- zinc-blende GaP in F-43m, N on P's site next to interstitial H, charge 0, C3v symmetry, local vibrational mode: the highest of 4, mainly a stretch of N-H: r²SCAN (remark: the harmonic and anharmonic values are both rough) anharmonic fundamental frequency in the independent-mode approximation 2459 cm^-1, ν_anh(0→2) 4470 cm^-1, anharmonic v = 0 → 1 transition wavenumber on deuteration (H → D) 1878 cm^-1, frequency ratio r = ω_H/ω_D including anharmonicity 1.309, relative frequency shift due to anharmonicity Δν_anh/ν_harm -13.5 %
- monoclinic ZrO2 in P2_1/c, no. 14, substitutional scandium on the zirconium site, charge +1, spin 1, about C1 symmetry, nucleus: O with 3 Zr at 2.05 to 2.22 Å, 4.08 Å from the atom with the most spin: HSE (remark: a lower, rearranged state exists) p-projected spin magnetization within the atom's PAW sphere 0.086 electrons
- α-GaN, complex of substitutional fluorine on the nitrogen site and substitutional aluminum on the gallium site, charge 0, atom: F with 1 Al at 1.75 Å and 1 Ga at 2.00 Å, part of the defect: PBEsol ΔSCF on r2SCAN geometries (remark: such values missed their lab check, which had only other elements) F 1s core-level binding energy shift relative to substitutional F on the N site in charge state +2 -1.22 eV
- Zn4SeS3 in P-43m, no. 215, interstitial lithium atom, alloy with ordered site occupancies: HSE d_min(Li–S), q = +1 2.34 Å
- aqueous hydrolysis of the silicon–nitrogen bond by H2O in silicon nitride modeled as the Si(NH2)3-NH2 cluster, microsolvated by 2 additional waters, in pure water, associative channel: ωB97M-V/C-PCM//B3LYP-D4 (remark: this method missed its lab check; the change with temperature is unreliable; ωB97M-V's Si-N barriers are far below those from measured etch rates) log10 of the pseudo-first-order Eyring rate constant per bond in s⁻¹ at 80 °C in pure water -0.6, log10 of the pseudo-first-order Eyring rate constant per bond in s⁻¹ at 160 °C in pure water 0.3
- reaction Ni(EtCp)2* → Ni(EtCp)* + (EtCp)* on Al/Ni-terminated NiAl(110) precovered with 4.9 C2H5 per nm², cell cross-section 1.64 nm^2: RPBE//rev-vdW-DF2 (remark: only an estimate, as no saddle converged; the reactant is unbound in this method, so this means little) barrier height from the adsorbed reactant to the transition state 2.71 eV
- the gas-phase dissociative electron attachment e⁻ + WHEt5 → WHEt4 + C2H5⁻: r2SCAN-D4//ωB97X-D3(BJ) (remark: not checked against measurements) thermochemical threshold at 0 K 1.83 eV
- Ir(111), with a quarter layer of O in fcc hollows (2×2), band of the bend of OH bonded to two Ir (mixed with the bend of CH bonded to two C and Ru; the higher in wavenumber of 2 such; one mode per cell) at the reacting site after the step RuCp2 → C10H9Ru* + H* (RuCp2 dissociates at a C-H bond of a ring), supercell cross-section 1.0 nm²: rev-vdW-DF2 (remark: not checked against measurements; the product may have lower forms) absolute IR intensity A per cell (E-field perpendicular to the surface) 3.3 km/mol
- the reaction SiH3N(CH3)2* → N(CH3)2* + SiH3* on Co/Si-terminated CoSi(100) precovered with 20.5 Co per nm², 1.17 nm² cell: optB88-vdW//rev-vdW-DF2 (remark: the same calculation in rev-vdW-DF2 missed its lab check on clean surfaces' barriers; only an estimate, as no saddle converged; a reactant or product has no intact minimum) E_TS relative to the gas-phase reactant -1.72 eV, ΔΔE_TS (covered − clean, each vs. gas phase) -0.77 eV
- t-phase Hf0.5Zr0.5O2 (space group P42/nmc) with 3.12 cation% Ge and 3.12 cation% Ce, zero pressure, one Hf15Zr15GeCeO64 SQS: r2SCAN+rVV10 mean Z* of Ge 3.84 e, mean Z* of Hf 5.32 e, mean Z* of Zr 5.41 e, mean Z* of Ce 5.34 e, mean Z* of O -2.66 e
- HfB2 in P6/mmm, no. 191, nickel interstitial migration: PBEsol on r2SCAN geometries (remark: not checked against measurements) in-plane migration barrier, (001) plane 1.74 eV, activation energy for migration in three dimensions 2.25 eV, true interstitial energy above the ground-state configuration on a host lattice site 1.65 eV, diffusion barrier between interstitial sites, excluding paths that rest on a host atom's site 0.09 eV
- clean Al(111) surface, O atom (bonded to 3 Al of the surface) of reacted CO2 (split into O (on Al) and CO (on Al)), adsorbate coverage of 0.91 per nm²: r2SCAN ΔSCF on r2SCAN+rVV10 geometries (remark: its lab check passed, but had no case like this; other products may be lower) E_B(O 1s) (E_F = 0, calibrated to one experimental line) 530.89 eV
- gas-phase reaction of tetracarbonyl(cyclopentadienyl)tantalum with N2H4 to form Ta(NH2NH)(CO)4 and cyclopentadiene: transition-state theory with Eckart tunneling on PW6B95-D3(BJ)//ωB97X-D3(BJ) (remark: the same calculation in ωB97M-V missed its lab check on rates) log₁₀ of the rate coefficient in cm³ molecule⁻¹ s⁻¹ at 100 °C in the high-pressure limit -34.2, log₁₀ of the rate coefficient in cm³ molecule⁻¹ s⁻¹ at 200 °C in the high-pressure limit -30.2, log₁₀ of the rate coefficient in cm³ molecule⁻¹ s⁻¹ at 300 °C in the high-pressure limit -27.6, log₁₀ of the rate coefficient in cm³ molecule⁻¹ s⁻¹ at 400 °C in the high-pressure limit -25.7
- V_O–N complex near the a-HfO2/a-SiO2 interface, in the amorphous SiO2, 0.8 Å away from interface 1: HISS (remark: one site in one model; a nearby site is lower; a lower state of another sort isn't counted; not checked against measurements) nitrogen binding energy (positive when bound, relative to the free atom) for E_F at the top of the valence band of amorphous HfO2 0.99 eV
- alpha-quartz SiO2 in P3_221, no. 154, complex of substitutional tin on the silicon site and substitutional germanium on the silicon site, total spin moment of 0 μB in the 0 charge state and 1 μB in the -1 charge state: DD-r2SCAN (remark: the same atoms are lower as another defect; such values missed their lab check) classical (Franck-Condon) emission energy for radiative electron capture at charge 0 0.82 eV, Franck-Condon photoionization energy for electron release from charge -1 4.94 eV, vertical emission energy for radiative capture of a hole by the defect in charge state -1 5.64 eV, vertical optical transition energy for hole ionization at q = 0 9.76 eV
- In-Ga-Zn oxide (amorphous, 2:1:2 metal atomic ratio), In atom (bonded to 5 O; 3.54 Å from the defect) at an O vacancy holding two H (charge 0; as two H on metals; the missing O was bonded to 1 In, 1 Ga and 1 Zn; nearest metals Ga at 1.7 Å, Zn at 2.1 Å, In at 2.2 Å, Zn at 3.4 Å and Ga at 3.5 Å): r²SCAN (remark: such values missed their lab check, which had only other elements; a learned potential made the glass) nuclear quadrupole interaction constant C_Q(¹¹⁵In) -282 MHz, electric-field-gradient (EFG) asymmetry η 0.43
- gaseous CH3Cl, name: chloromethane: binary-encounter-Bethe (BEB) theory on G0W0 levels//ωB97X-D3(BJ) (remark: not checked against measurements) electron energy at the ionization cross section maximum 70 eV
- initially bare Mo(110), then modified (added Br: 3.6 per nm²), recoil ejection of MoBr from the surface, kick along the outward normal to the group MoBr as a whole with ligands that it shared with its neighbours, which has 10 Mo-Mo and 2 Br-Mo bonds to the surface and whose Mo lies 2.07 Å below the highest atom, 0.84 nm² cell at 0 K: r²SCAN (remark: this method missed its lab check on differences between elements' cohesive energies) frozen-geometry removal energy E_rem of neutral MoBr 8.35 eV
- adsorbate-free wurtzite-structure ZnO(10-10), ordered monolayer of the thiol C12H23F3S (R-SH → RS* + H*, R = 12,12,12-trifluorododecyl, H* on a surface anion), 2.39 molecules/nm², 2 per cell: rev-vdW-DF2 (remark: this kind of calculation missed its lab check; such changes were mostly too negative) WF shift vs. uncoated substrate (flat-band vacuum-level step) -0.74 eV
- the reaction SiBr3CH3* → SiBr2CH3* + Br* on Si-terminated HfSi(210) (axes b < c < a): harmonic transition-state theory on rev-vdW-DF2 (remark: this method missed its lab check on barriers; the saddle is mainly another motion than the bond's breaking) log10 of the forward rate constant in s⁻¹ at 200 °C 10.2, log10 of the forward rate constant in s⁻¹ at 300 °C 10.5, log10 of the forward rate constant in s⁻¹ at 400 °C 10.8, log10 of the reverse rate constant in s⁻¹ at 300 °C, per site at unit coverages -8.2, log10 of the reactive uptake coefficient per gas-surface collision at T = 300 °C 0.0
- Ge4Se3S in P-1, no. 2, interstitial silicon atom, ordered alloy, chemical potentials referenced to the elemental phases: r2SCAN+rVV10 with HSE06 band edges (remark: a lower state may be missing; not checked against measurements) defect formation energy E^f for a mid-gap Fermi level 1.86 eV, favored charge state for the Fermi level at the gap center -2 e
- alpha-AlF3 (01-12), 5-fold coordinated site, reaction Al(dmae)* + F* + Hdmae(g) → Al(dmae)2* + HF(g) (dmae = 2-dimethylaminoethoxide) at a top Al atom (originally bonded to 5 F), 1.92 nm^2 surface supercell: rev-vdW-DF2//r2SCAN+rVV10 (remark: not checked against measurements; a state may be metastable) energy of reaction for ligand uptake -0.26 eV
- NH2NH on Cp-precovered Rh(111) (1.9 Cp/nm²), cell cross-section 1.57 nm^2: rev-vdW-DF2 net atoms-in-molecules (AIM) charge of the adsorbate -0.20 e, ΔΦ_ads -0.42 eV, wavenumber of the stiffest harmonic adsorbate mode 3361 cm^-1
- GeSe glass, one He atom, at one cell's bottleneck, in a ring of 11 Ge and 8 Se atoms, centred 2.29 Å from the nearest atom of the undisturbed glass, closest contact He to Ge 2.53 Å: r2SCAN+rVV10 (remark: not checked against measurements; a learned potential made the glass) permeation barrier (highest point on the lowest-barrier path through the glass, relative to the free gas) 0.74 eV, diffusion barrier (highest point on the lowest-barrier path through the glass, relative to the lowest-energy site) 0.67 eV, ΔE_ZPE for the barrier to permeation 0.05 eV